formula & space group & system & theory & remark & result \\
\hline
CH2 on S's site in free-standing monolayer 2H-MoS2 & - & - & rev-vdW-DF2 & a lower bound, as the guest's own compounds aren't counted; not checked against measurements & formation energy in the neutral charge state in the Mo-rich limit, with C referenced to graphite and H to gas-phase H2 0.85 eV; formation energy in the neutral charge state in the S-rich limit, with C referenced to graphite and H to gas-phase H2 2.19 eV \\
an O vacancy with added 2 H near the interface of amorphous SiO2 on amorphous InGaZnO4 & - & 3.3 Å into the amorphous InGaZnO4 from interface 1 & HSE06 & one site in one model; includes a wider rearrangement of the stack; a lower structure may be missing; the passivant doesn't stay bonded at the defect; an unsure charge correction; not checked against measurements & passivation reaction energy referenced to H2 molecules, with the Fermi level at mid-gap of amorphous InGaZnO4 (negative = exothermic) -3.29 eV \\
CaSi & Cmcm & interstitial C & PBEsol + defect scattering theory & not checked against measurements & Tr(Δρ0)/(3c) (c → 0) 48.0 μΩ cm per at.% \\
adsorbed layer of H atoms on Pt(111) & - & A = 1.29 nm² & rev-vdW-DF2 & - & work function Φ at 14.8 nm⁻² 5.33 eV; mean atoms-in-molecules (Bader) net charge per adsorbate at 14.8 per square nanometre -0.03 e; work function Φ at 17.1 nm⁻² 5.15 eV; mean atoms-in-molecules (Bader) net charge per adsorbate at 17.1 per square nanometre -0.01 e; work function Φ at 21.8 nm⁻² 4.61 eV; mean atoms-in-molecules (Bader) net charge per adsorbate at 21.8 per square nanometre 0.01 e \\
reaction Ti(N(CH3)2)2(NH3)Cl* → Ti(N(CH3)2)2(NH3)* + Cl* on N/Ti-terminated TiN(100) & - & - & harmonic transition-state theory on RPBE//rev-vdW-DF2 & - & log10(k1/s⁻¹), forward step, T = 200 °C 6.6; log10(k1/s⁻¹), forward step, T = 300 °C 7.7; log10(k1/s⁻¹), forward step, T = 400 °C 8.5; log10 of the reverse rate constant in s⁻¹ at 300 °C, per site at unit coverages 11.0 \\
dissociative electron attachment to gas-phase OsCl3 yielding Cl⁻ and OsCl2 & - & - & r2SCAN-D4//ωB97X-D3(BJ) & not checked against measurements & thermodynamic threshold energy at 0 K 0.10 eV \\
gas-phase reaction cyclo[C(CH2CH3)(SiCl3)CHCHCHCH] → cyclo[C(CHCH3)CHCHCHCH] + SiHCl3 & - & - & PBE0-D3(BJ) & the same calculation in ωB97M-V missed its lab check on main-group barriers & enthalpy of activation at 298 K for a single step 297.2 kJ/mol; ΔS‡ at 298 K and 1 bar for one step 0 J/(mol K) \\
gas-phase reaction HfCpCl3 + Si(CH3)(OSiH3)3 → Hf(CH3)CpCl2 + SiCl(OSiH3)3 & - & second reactant: a molecular model of a methyl; surface modeled: a low-k organosilicate & r2SCAN-D4//ωB97X-D3(BJ) & not checked against measurements & reaction enthalpy ΔHr (298 K) 101.9 kJ/mol \\
Y–O bond cleavage in YCl2(H2O)-OY(OH)2(H2O) (a cluster model of Y2O3) by HF2⁻ in aqueous solution & - & 3 additional explicit H₂O, etchant at 1 mol L⁻¹, path starting with binding of the new group at the metal center & PBE0-D3(BJ)/SMD//B3LYP-D4 & this method missed its lab check; the metal has fewer neighbors than in many solids, so may react far more easily than its film; the metal may hold too few waters; ωB97M-V's barriers on metals are below measured ones; forms with a further bridge, which can be much lower, were left out & effective activation Gibbs energy at 25 °C (maximum rise above the lowest preceding minimum, reactants included) 42.1 kJ/mol; log10 of the Eyring rate constant per bond (s⁻¹) at 25 °C and 1 M etchant 5.4 \\
model 2 of the SiO2/Si(001) interface & - & regular Si-Si bond with added 2 H (charge 0; 1.3 Å into the Si from the interface; nearest its centre are Si at 0.7 Å, Si at 1.7 Å and O at 1.9 Å) in a stack & PBEsol on HSE06 geometries & atoms' shifts narrowly missed their lab check; one small model of the interface; atoms move off their sites; the named bond stays whole, and another breaks & initial-state contribution to the defect-induced Si 2p binding-energy shift of an atom 3.2 Å from the defect's center 0.00 eV; initial-state contribution to the defect-induced Si 2p binding-energy shift of an atom 3.3 Å from the defect's center 0.04 eV; initial-state contribution to the defect-induced Si 2p binding-energy shift of an atom 3.4 Å from the defect's center 0.04 eV; defect-induced Si 2p core-level binding energy shift (initial-state approximation, single atom at 3.7 Å from the defect centre, lower-valued of 2 groups there) -0.12 eV; initial-state ΔBE(Si 2p) due to the defect (single atom, higher ΔBE of 2 site types 3.7 Å from defect center) 0.09 eV; initial-state contribution to the defect-induced O 1s binding-energy shift of an atom 3.7 Å from the defect's center 0.02 eV \\
Ge & #194 & glide on (10-10) with slip vector 1/3[-12-10], glide plane in the 2.31 Å interlayer gap & LDA on r2SCAN geometries & not checked against measurements & unstable stacking energy, atoms relaxed only perpendicular to the fault plane 1197 mJ/m² \\
MgCu2-type Al2La & - & r2SCAN-relaxed structure & r2SCAN + Boltzmann transport with a constant mean free path & not checked against measurements & transverse orbital magnetoresistance ratio averaged over three axes for field times mean free path of 100 T nm 1.8 %; transverse orbital magnetoresistance ratio averaged over three axes for field times mean free path of 1000 T nm 40 %; orbital magnetoresistance with field parallel to current (average of three axes, B times mean free path = 100 T nm) 0.62 %; orbital magnetoresistance with field parallel to current (average of three axes, B times mean free path = 1000 T nm) 14 % \\